DFT results

r2SCAN gives a sheet of VS2 [P-3m1] (3 layers) an E_vac − EF of 5.62 eV.
r2SCAN predicts that Na2Be2O3 [P21/c] has a computed lowest direct bandgap of 5.170 eV.
PBE gives a neutral P vacancy (site 3 of 3) in NaGe3P3 [Pmc21] (28-atom cell) a net spin magnetisation per cell of 1 μ_B.
AM05 gives the (110) face of B2 nickel monoaluminide (4.0 Å film) (remark: doubtful: it includes the strain energy of another functional's geometry) a surface energy σ of 2.10 J/m^2.
PBE gives the (11-20) surface of SnGe4Si [P3m1] (4.1 Å film, hydrogen-capped) a nucleus-to-nucleus film thickness excluding hydrogen atoms of 2.228 angstrom and a shortest distance between non-H atoms of 2.404 angstrom.
r2SCAN gives a neutral missing Bi atom (v(Bi)) in BiCuSeO [P4/nmm] (32-atom cell) a mean radial displacement of the defect's first coordination shell (positive outward) of 0.193 angstrom and a maximum change in position of a host atom of 0.195 angstrom.
MS2 gives the (100) face of Ga2PAs [Pmn21] (5.9 Å film) an electron affinity of 4.51 eV.
PBE gives α-tungsten disilicide a DOS within ~0.4 eV of EF of 0.133 states/eV per atom.
LDA gives MgZn2O3 [C2/m] a min. internuclear distance of 2.085 angstrom.
AM05 predicts that a neutral Cu interstitial (Cu(i)) in LiYS2 [R-3m] (28-atom cell, from the pure elements) (remark: doubtful: it includes the strain energy of another functional's geometry) has a defect formation enthalpy ΔHf of 1.41 eV.
PBE gives Hf2Ti2CN3 [R-3m] (remark: doubtful: it includes the strain energy of another functional's geometry) a formation energy from the elements of -1.62 eV per atom.
r2SCAN predicts that a neutral Ir-on-Co antisite in IrCoGeSi [P21] (32-atom cell, from the pure elements) (remark: doubtful: it includes the strain energy of another functional's geometry) has a defect formation enthalpy ΔHf of -0.06 eV.
PW91 predicts that Ag2AlGaTe4 [I-4] has a B0 of 46 GPa.
WC gives Heusler TiFe2Sn a DOS within ~0.4 eV of EF of 0.425 states/eV per atom.
PBEsol+D3(BJ) predicts that Se replacing S (Se(S)) in hexagonal zinc sulphide (1 in 18) (remark: doubtful: it includes the strain energy of another functional's geometry) has a substitutional energy of 0.73 eV.
PET-OMat-S (machine-learned potential) predicts that Cr2FeCoO6 [R3] has an atomic volume of 9.9 Å^3/atom.